Computed values

| formula | case | method | remark | adsorbate-induced VL shift vs. the surface before adsorption [eV] |
|---|---|---|---|---|
| low-cristobalite SiO2 (101) facet terminated by single silanols at 4.9/nm² | adsorbed product of the step O-H* + HfCp(NMe2)3 → O-Hf(C5H5)(NMe2)2* + HNMe2, adsorbed at an areal density of 0.61/nm² | r2SCAN on r2SCAN+rVV10 geometries | the product may have lower forms | -0.63 |